- Mg2P2Se6 in R-3, no. 148: r2SCAN+rVV10 G 18 GPa, E 45 GPa
- Cs2Te5 in Cmcm, no. 63: r2SCAN+rVV10 G 8 GPa, E 21 GPa
- chromium gallium carbide MAX phase in P6_3/mmc, no. 194: GGA-PBEsol G 129 GPa, E 317 GPa
- RbMnF4 in P21/c: r2SCAN+U G 22 GPa, E 56 GPa
- NaMg4As3 in R-3m: r2SCAN meta-GGA G 28 GPa, E 69.1 GPa
- Zr2MoO6 in C2/m, no. 12: r2SCAN meta-GGA G 107 GPa, E 278 GPa
- Sb3AsTe3 in P2_1/m, no. 11: r2SCAN+rVV10 G 16.5 GPa, E 41 GPa
- CaSc2O4 in Pnma: r2SCAN meta-GGA G 92 GPa, E 231 GPa
- suzukiite (BaVSi2O7): r2SCAN+U G 55 GPa, E 140 GPa
- ScTiGe in I4/mmm, no. 139, no spin: r2SCAN meta-GGA G 54.3 GPa, E 138 GPa
- Fe6CoAl in R-3m: r2SCAN meta-GGA G 92 GPa, E 234 GPa
- MgBeTe2 in Pna2_1, no. 33: r2SCAN meta-GGA G 23 GPa, E 58 GPa
- Tb3Ni6Sn5 in Immm, no. 71: r2SCAN meta-GGA G 48 GPa, E 125 GPa
- NaBaNb2O6 in P4/mmm, no. 123: r2SCAN meta-GGA G 99 GPa, E 254 GPa
- CaLaAlO4 in I4mm, no. 107: r2SCAN meta-GGA G 90 GPa, E 230 GPa
- SrZrSi2O7 in P21/c: r2SCAN meta-GGA G 54 GPa, E 139 GPa
- Gd2CoOs3Ge4 in P-4m2, no. 115: r2SCAN meta-GGA G 72 GPa, E 187 GPa
- TlYTe4 in P4/nbm, no. 125: r2SCAN+rVV10 G 20 GPa, E 52 GPa
- MnZrO3 in R-3, no. 148: r2SCAN+U G 56 GPa, E 150 GPa
- SrAlH5 in Pbcm, no. 57: r2SCAN meta-GGA G 26 GPa, E 65 GPa
- Ho2Th in R-3m, no. 166: r2SCAN meta-GGA G 35 GPa, E 84 GPa
- NaLa(CO3)2 in Pmc2_1, no. 26: r2SCAN+rVV10 G 24 GPa, E 62 GPa
- SrCaMgP2 in P3m1, no. 156: r2SCAN meta-GGA G 30 GPa, E 76 GPa
- EuZnSi in P6_3/mmc, no. 194: r2SCAN meta-GGA G 48.3 GPa, E 114 GPa